{"compound": "SnPb2S3", "space_group": "Pmmn", "system": "(001) biaxial strain, ε = +1%", "method": "HSE06 hybrid DFT", "calculated electronic band gap [eV]": 1.24}
{"compound": "NbTaNa2O6", "space_group": "R3", "method": "GW (G0W0 from r2SCAN)", "calculated electronic band gap [eV]": 4.37}